free-standing HfO2 slab (parent phase: polar orthorhombic Pca21, orientation: (100), cation layers: 5), bulk polarization along c, pristine surfaces by LDA on r2SCAN+rVV10 geometries (remark: not checked against measurements) -> surface energy (mean of both faces) 1.9 J/m2, energy relative to the bulk monoclinic (P21/c) phase 647.6 meV per cation, energy of the crystal that it was cut from relative to the bulk monoclinic (P21/c) phase 48.6 meV per cation, magnitude of the difference between its faces' vacuum levels 0.01 eV
Si(100)-(2×1), with one H on each dimer atom, F atom (in F2S; bonded to S; one of 2 alike) of reacted SF4 (split into F2S (on Si) and 2 × F (on Si)), coverage 0.85 per nm² by PBEsol ΔSCF on r2SCAN+rVV10 geometries (remark: its lab check passed, but had no case like this; other products may be lower) -> core-level F 1s binding energy (from the vacuum level of the adsorbate-free surface, calibrated to one measured line) 689.30 eV
SiF3I(ads) → SiF3(ads) + I(ads) on Si-terminated C54-phase TiSi2(111) by optB88-vdW//rev-vdW-DF2 (remark: the same calculation in rev-vdW-DF2 missed its lab check) -> activation barrier from the adsorbed reactant 0.31 eV, energy of the transition state relative to the gas-phase reactant -0.11 eV
polar o-ZrO2 co-doped on the cation sublattice with Sc (3.12%) and Ta (3.12%), zero external stress, single Zr30ScTaO64 SQS cell, concerted ferroelectric switching via tetragonal geometry by PBEsol (remark: not checked against measurements) -> switching barrier 42.4 meV per formula unit, energy of the reversed state relative to the start, with the dopants left in place -0.1 meV per formula unit, spontaneous polarization (half the charge switched along c) 54.5 μC/cm²
two-atom system of uncharged H and Y in free space, lowest-energy state found, with respect to the isolated atoms by scalar-relativistic CCSD(T) (remark: not checked against measurements) -> interaction energy (1.2 Å apart) 2.388 eV, interaction energy (1.3 Å apart) 0.488 eV, interaction energy (1.4 Å apart) -0.845 eV, interaction energy (1.5 Å apart) -1.764 eV
Cl on O's site in amorphous Ga-Zn oxide (Ga:Zn = 5:1), at an O site originally bonded to Ga at 1.84 Å, Ga at 1.92 Å, Ga at 1.96 Å, Fermi level at the conduction band minimum, against ½Cl2 and ½O2 by HSE06 (relaxed in HSE06) (remark: a learned potential made the glass; not checked against measurements; one site in one model) -> formation energy (charge +1) 3.09 eV, formation energy (charge -1) 3.81 eV
pristine W(110), acetylacetone (enol) adsorbed, surface cell area 1.13 nm² by r2SCAN+rVV10 -> change in the cell's dipole moment on adsorption (positive if its positive end points outward) 0.67 e Å, change in work function on adsorption -1.08 eV, zero-point correction to the adsorption energy -0.06 eV, harmonic entropy of adsorption (250 °C, 1 bar) -240 J/(mol K)
the gas-phase dissociative electron attachment e⁻ + CH3CF3 → CH3CF2 + F⁻, parent molecule: 1,1,1-trifluoroethane by B2GP-PLYP-D3(BJ)//ωB97X-D3(BJ) (remark: not checked against measurements) -> thermochemical threshold energy at 0 K 1.97 eV
Ni(CO)3* → Ni(CO)2* + CO* on the Ni/Si-terminated NiSi(010) surface (b < a < c) by harmonic transition-state theory on optB88-vdW//rev-vdW-DF2 (remark: the same calculation in rev-vdW-DF2 missed its lab check on barriers) -> log10 of the forward rate constant in s⁻¹ (200 °C) 11.9, log10 of the forward rate constant in s⁻¹ (300 °C) 12.1, log10 of the forward rate constant in s⁻¹ (400 °C) 12.3, log10 of the backward rate constant in s⁻¹ (300 °C, per site at unit coverages) 9.0
wurtzite GaN (P63mc), (N_i + Al_Ga) complex, charge +2, spin 1/2, about C1 symmetry, nucleus: Ga with 4 N at 1.92 to 1.97 Å, 5.36 Å from the atom with the most spin by DD-PBE0 on HSE06 geometries -> quadrupole coupling eQVzz/h of ⁶⁹Ga -9.47 MHz, net spin on the atom (in its Voronoi cell) 0.002 electrons
amorphous InGaZnO4, O atom (bonded to 2 In and 2 Zn; 3.48 Å from the defect) at an O vacancy (charge +2; the missing O was bonded to 2 In, 1 Ga and 1 Zn; nearest metals In at 2.3 Å, In at 2.3 Å, Zn at 2.5 Å, Ga at 2.9 Å and Ga at 3.2 Å) by LAK on r2SCAN geometries (remark: such values missed their lab check; a learned potential made the glass; the sign means little, as η is near 1) -> quadrupole coupling C_Q of ¹⁷O 1.43 MHz
gas-phase dissociative ionization e⁻ + AlMe2(OCH2CF3) → AlMe(OCH2CF3)⁺ (rearranged) + CH3 + 2 e⁻ by B2GP-PLYP-D3(BJ)//ωB97X-D3(BJ) (remark: not checked against measurements) -> thermochemical threshold energy at 0 K 9.54 eV
Zr2CS MAX phase, relaxed using the r2SCAN functional by LAK + Boltzmann transport with a constant mean free path (remark: the same calculation in r2SCAN missed its lab check; so anisotropic that a polycrystal's value can lie far from the mean) -> apparent carrier density from the size of the mean Hall coefficient at 295 K 0.357 ×10²² cm⁻³, Hall mobility at 295 K per nm of mean free path 6.02 cm²/(V s)
rhombohedral AlF3, point defect Cl_F by r2SCAN with HSE06 band edges (remark: the carriers may be the host's own; a charge may not be stable) -> highest stable charge 2 e
α-quartz SiO2 (P3221), (H_i + P_Si) complex, charge 0, C1 symmetry, local vibrational mode: the highest of 6, mainly a stretch of P-H by RPBE at r2SCAN's lattice -> harmonic wavenumber 2423 cm-1
the gas-phase dissociative ionization e⁻ + Zn(NHtBu) → Zn + NHtBu⁺ (rearranged) + 2 e⁻ by ωB97M-V//ωB97X-D3(BJ) (remark: not checked against measurements) -> thermochemical threshold energy at 0 K 5.64 eV
the gas-phase reaction AlF3(CO) → AlF3 + CO by a collision-limit estimate on r2SCAN-D4//PBE0-D3(BJ) (remark: not checked against measurements) -> log10 of an upper bound on the high-pressure rate constant in s⁻¹ (200 °C) 9.6, log10 of an upper bound on the high-pressure rate constant in s⁻¹ (300 °C) 10.8, log10 of an upper bound on the high-pressure rate constant in s⁻¹ (400 °C) 11.7
amorphous 1:3:6 indium-gallium-zinc oxide, Zn atom (neighbours O at 1.94, 2.04, 2.06 and 2.16 Å; nearest metal Ga at 3.02 Å; 4.23 Å from the defect) at an O vacancy (charge +1; the missing O was bonded to 1 Ga and 2 Zn; nearest metals Ga at 1.6 Å, Zn at 1.7 Å, Zn at 2.6 Å, Ga at 3.0 Å and Zn at 3.7 Å) by LAK on r2SCAN geometries (remark: not checked against measurements; a learned potential made the glass; the isotropic part lacks core polarization; this form is never the stable one in HSE06) -> isotropic ⁶⁷Zn hyperfine coupling 2.4 MHz, principal ⁶⁷Zn hyperfine value (smallest in size) 1.9 MHz, principal ⁶⁷Zn hyperfine value (middle in size) 2.5 MHz, principal ⁶⁷Zn hyperfine value (largest in size) 2.9 MHz
SiH3F on tetragonal WSi2(112) with Si termination by r2SCAN+rVV10//rev-vdW-DF2 (remark: the same calculation in rev-vdW-DF2 missed its lab check on binding energies) -> harmonic free energy of adsorption at 10 Pa (200 °C) 0.75 eV, harmonic free energy of adsorption at 10 Pa (300 °C) 0.96 eV, harmonic free energy of adsorption at 10 Pa (400 °C) 1.16 eV
4H-SiC (P63mc), Fe on Si's site, 4H polytype, hexagonal (h) Si site, charge -1, 5 unpaired electrons, no free-carrier scattering, 1e20 defects/cm³, averaged over directions by PBEsol (partly with r2SCAN force constants) + T-matrix and Boltzmann transport (remark: the same calculation in r2SCAN missed its lab check on dopants that give free carriers; the defect's scattering is probably a little low; leaves out scattering by the defect's spin or reorientation) -> lattice thermal conductivity at 300 K (free paths limited by boundaries to 20 nm) 24.6 W/(m K), lattice thermal conductivity at 300 K (free paths limited by boundaries to 100 nm) 52.7 W/(m K), lattice thermal conductivity at 300 K (free paths limited by boundaries to 1000 nm) 103 W/(m K)
the gas-phase dissociative electron attachment e⁻ + GeF4(NH3) → GeF3(NH3) + F⁻ by ωB97M-V//ωB97X-D3(BJ) (remark: not checked against measurements) -> thermochemical threshold energy at 0 K 1.96 eV
first transition state in the aqueous cleavage of the Ge-Ge bond of GeH2(OH)-GeH3 (a cluster model of germanium) by OH⁻, 3 further explicit waters, etchant at 1 mol/L, associative path; at this point: Ge-O forms and H transfer by B3LYP-D4/C-PCM -> Ge-Ge distance (bond to the leaving group) 2.433 Å, magnitude of the imaginary frequency 761 cm-1, Ge-O distance (forming bond) 2.398 Å, angle between the forming bond and the bond to the leaving group 85 degrees
non-polar orthorhombic (Pbcn) HfO2 with Y on 3.12% of the cation sites, Gd on 3.12% of the cation sites and compensating vacancies on 1.56% of the O sites, stress-free, one quasi-random Hf30YGdO63 cell by HSE06 on r2SCAN+rVV10 geometries (remark: not checked against measurements; 4f levels left out) -> highest filled level relative to the polar Pca21 phase's (aligned at the anions) -0.28 eV, lowest empty level relative to the polar Pca21 phase's (aligned at the anions) -0.23 eV
hydroxylated monoclinic ZrO2(-111), with 4.5 bridging OH per nm², band of the O-H stretch of weakly hydrogen-bonded OH bonded to two Zr (one mode per cell) at the reacting site after the step O-H* + MoO2Cl2 → O-MoO2Cl* + HCl, 1.3 nm² cell by PBEsol (remark: such values missed their lab check in r2SCAN+rVV10; the product may have lower forms) -> harmonic wavenumber 3533 cm-1
Al-terminated γ-TiAl(110) with one Al atom replaced by Ti at a depth of 2.7 Å, orientation given in four-atom-cell notation by rev-vdW-DF2 -> height of Ti above the clean surface's top atoms -2.72 Å, displacement of Ti from the lattice site 0.01 Å, distance from Ti to the nearest Al 2.78 Å, distance from Ti to the nearest Ti 2.80 Å, Bader charge of Ti 0.47 e, largest displacement of a host atom 0.06 Å
Σ87 (11 -7 2)[11-2] symmetric tilt grain boundary in bcc Ta by PBEsol + spin-orbit coupling + Landauer transport (remark: the same calculation in r2SCAN missed its lab check; may depend on the cell's size) -> specific resistance 0.729 fΩ m², mean electron reflection probability 56.2 %, Landauer conductance per area 0.7711 ×10¹⁵ S/m²
Cu(110) substrate with a pseudomorphic Fe coating, 1 monolayer by r2SCAN+rVV10 -> work function 3.90 eV, shortest distance from the first layer to substrate Cu 2.47 Å, Bader charge per atom of the first layer 0.28 e, magnitude of the top layer's Hirshfeld spin moment per atom 3.24 μB, top layer's d-band centre relative to the Fermi level -1.62 eV
Cl-terminated Si0.5Ge0.5(100)-(2×1) surface with one Cl per dimer atom, etch step (*Ge)(*Si)SiCl2 → the surface without it + SiCl2(g) (SiCl2 leaving; once the site has reacted with 1 Cl2), 1.22 nm² supercell by r2SCAN+rVV10 (remark: this method missed its lab check on barriers; a lower path may exist; includes the strain of a crowded layer; no saddle was found; one random arrangement of the alloy) -> activation barrier 1.94 eV, overall barrier (largest rise from any state to a later one, desorption included) 1.94 eV
pristine (100) surface of TiN, MoCl5 adsorbed on a full inhibitor layer of butyltrihydroxysilane (bound by Si(nBu)(OH)3 → SiC4H11O3* + ½ H2; 5.6 per nm²), less one molecule per cell,, surface cell area 1.78 nm² by r2SCAN+rVV10 (remark: not checked against measurements; the adsorbed precursor is ionized, so this holds only at about one per cell) -> molecular adsorption energy (negative if bound) -1.57 eV
an isolated pair of neutral C and Sc atoms, lowest electronic state found, positive if the Sc end is positive by scalar-relativistic r2SCAN -> dipole moment (0.8 Å apart) -2.69 D, dipole moment (0.9 Å apart) -1.76 D, dipole moment (1 Å apart) 1.47 D, dipole moment (1.1 Å apart) 3.46 D, dipole moment (1.2 Å apart) 4.53 D, dipole moment (1.3 Å apart) 5.15 D
CH3NHC adsorbed on Co(0001) by rev-vdW-DF2 (remark: this method missed its lab check) -> formation energy (against CH4(g), NH3(g) and H2(g)) 1.70 eV
reaction Co(acac)2(g) + 2 SiH4(g) → CoSi2(s) + 2 CH2CCHCCH(g) + 3 H2(g) + 4 H2O(g), acac: acetylacetonate by ωB97M(2) with measured sublimation enthalpies and rev-vdW-DF2's formation energy of the solid (remark: the same calculation in ωB97M-V missed its lab check) -> reaction enthalpy at 298 K 5.51 eV